Simulation summary

Crystal & Space group & Method & Remark & Result \\
\hline
orthorhombic InBr (010) on a cubic CaS (100) substrate & - & r²SCAN+rVV10 & - & work per unit area to separate the interface into two free surfaces 0.334 J/m^2; shortest interatomic distance across the interface 3.16 Å; interface dipole potential step ΔV 0.166 eV \\
MgZn₂S₃ & No. 36 & r²SCAN+rVV10 & - & lightest principal electron mass 0.22 m0; heaviest principal electron mass 0.25 m0; vertical energy gap from the conduction band edge to the next band up 0.93 eV; minimum interband spacing to the next-higher band over near-edge electron states 0.84 eV; splitting between the spin-up and spin-down conduction band minima 0.00 eV; hole effective mass in the lightest direction 1.36 m0 \\
Cmmm Nb5B6(010) on F-43m AlAs(110) & - & r²SCAN+rVV10 & this method failed a lab check: work of separation & work per unit area to separate the interface into two free surfaces 2.88 J/m^2 \\
NiAl (110) on top of W-terminated WC (0001) (tungsten carbide structure) & - & r²SCAN+rVV10 & - & reversible work per unit area to separate the interface into two free surfaces 4.27 J/m^2; W_ad (capped at 2γ_metal) 4.00 J/m^2; contact angle 0 deg; film–substrate separation 2.23 Å \\
H-phase Ti₂AlN (0001) on a cubic CoSi₂ (111) substrate & - & r²SCAN+rVV10 & - & work per unit area to separate the interface into two free surfaces 4.76 J/m^2; shortest interatomic distance across the interface 2.39 Å; contact potential difference (CPD) -0.245 eV \\
hexagonal Li₃P (0001) on a rhombohedral Al₂O₃ (0001) substrate & - & r²SCAN+rVV10 & - & work per unit area to separate the interface into two free surfaces 1.74 J/m^2; shortest interatomic distance across the interface 1.86 Å; interface dipole potential step ΔV -1.17 eV \\
Fm-3m TiC(100) on P3221 CaIr2P2(10-10) & - & r²SCAN+rVV10 & - & shortest interatomic distance across the interface 1.97 Å; interface dipole potential step ΔV 1.11 eV \\
Fm-3m Fe3Si(110) on Fddd Sc2Se3(001) & - & r²SCAN+rVV10 & - & shortest interatomic distance across the interface 2.45 Å; interface dipole potential step ΔV 0.491 eV \\
P-4m2 InGaP2(100) [zincblende (110)] on F-43m ZnSe(110) & - & r²SCAN+rVV10 & - & work per unit area to separate the interface into two free surfaces 1.46 J/m^2; shortest interatomic distance across the interface 2.31 Å; interface dipole potential step ΔV 0.157 eV \\
Fm-3m K2PdCl6(110) on Pm-3m RbGeI3(110) & - & r²SCAN+rVV10 with HSE06 band edges & - & ΔE_v (K₂PdCl₆ relative to RbGeI₃) -2.63 eV; ΔE_c (K₂PdCl₆ relative to RbGeI₃) -0.855 eV \\
Fdd2 Y3Ge5(011) on F-43m GaAs(100) & - & r²SCAN+rVV10 with HSE06 band edges & this method failed a lab check: a barrier's change between two metals on one substrate & n-type SBH 1.06 eV; p-type SBH 0.245 eV \\
I4122 CdAs2(100) on I4/mmm Sr4P2O(101) & - & r²SCAN+rVV10 with HSE06 band edges & - & ΔE_v (CdAs₂ relative to Sr₄P₂O) -0.0346 eV; ΔE_c (CdAs₂ relative to Sr₄P₂O) -1.03 eV \\
MnFe₃Si₄ & No. 146 & r2SCAN & - & E_form -0.3 eV per atom \\
2D heterostructure PbO/HgI₂ & - & r²SCAN+rVV10 with HSE06 band edges & this method failed a lab check: barrier for holes & ΔE_v (HgI₂ relative to PbO) -0.905 eV \\
I4/mmm TiAl3(001) on Fm-3m SrO(100), fit 2 & - & r²SCAN+rVV10 & this method failed a lab check: work of separation & work per unit area to separate the interface into two free surfaces 1.46 J/m^2 \\
Si₁₋ₓGeₓ (x = 0.65625)–Si₁₋ₓSnₓ (x = 0.0625) heterointerface, coherently strained to (001)-oriented Si₀.₄₃₇₅Ge₀.₅₆₂₅ & - & HSE06+SOC & - & ΔE_c (Si₀.₉₃₇₅Sn₀.₀₆₂₅ relative to Si₀.₃₄₃₇₅Ge₀.₆₅₆₂₅) -0.451 eV; ΔE_v (Si₀.₃₄₃₇₅Ge₀.₆₅₆₂₅ relative to Si₀.₉₃₇₅Sn₀.₀₆₂₅) 0.330 eV; computed energy gap of Si₀.₃₄₃₇₅Ge₀.₆₅₆₂₅ 0.941 eV; computed energy gap of Si₀.₉₃₇₅Sn₀.₀₆₂₅ 0.821 eV \\
face-centered cubic Al (111) on a wolframite-type ZnWO₄ (010) substrate & - & r²SCAN+rVV10 & - & shortest interatomic distance across the interface 1.87 Å; interface dipole potential step ΔV 0.0447 eV \\
body-centered cubic Nb (111)/monoclinic Ga₄GeO₈ (201̄) interface & - & r²SCAN+rVV10 with HSE06 band edges & this method failed a lab check: a barrier's change between two metals on one substrate & n-type SBH 0.184 eV; p-type SBH 4.06 eV \\
cubic Co₂MnSi (111) on a cubic RhSi (100) substrate, lattice match 3 & - & r²SCAN+rVV10 & - & work per unit area to separate the interface into two free surfaces 4.23 J/m^2; shortest interatomic distance across the interface 2.16 Å; contact potential difference (CPD) -0.755 eV \\
Si₁₋ₓGeₓ (x = 0.78125)–Ge heterointerface, coherently strained to (001)-oriented Si₀.₂₅Ge₀.₇₅ & - & HSE06+SOC & - & ΔE_c (Ge relative to Si₀.₂₁₈₇₅Ge₀.₇₈₁₂₅) -0.00789 eV; ΔE_v (Si₀.₂₁₈₇₅Ge₀.₇₈₁₂₅ relative to Ge) -0.226 eV; computed energy gap of Si₀.₂₁₈₇₅Ge₀.₇₈₁₂₅ 0.938 eV; computed energy gap of Ge 0.704 eV \\
body-centered cubic Nb (110) on a sillenite-type Bi₁₂GeO₂₀ (110) substrate & - & r²SCAN+rVV10 & - & shortest interatomic distance across the interface 1.95 Å; interface dipole potential step ΔV 0.927 eV \\
cubic CaS (100) on a tetragonal SrS₂ (112) substrate & - & r²SCAN+rVV10 & - & work per unit area to separate the interface into two free surfaces 0.544 J/m^2; shortest interatomic distance across the interface 2.83 Å; interface dipole potential step ΔV -0.267 eV \\
P-3m1 NiTe2(0001) on Cccm SrGa2Te4(110), fit 2 & - & r²SCAN+rVV10 & this method failed a lab check: work of separation & work per unit area to separate the interface into two free surfaces 0.349 J/m^2 \\
film of tetragonal InGaAs₂ (001) [zincblende (100)] on tetragonal LaOBr (001) & - & r²SCAN+rVV10 with HSE06 band edges & - & ΔE_v (InGaAs₂ relative to LaOBr) 2.87 eV; ΔE_c (InGaAs₂ relative to LaOBr) -1.60 eV \\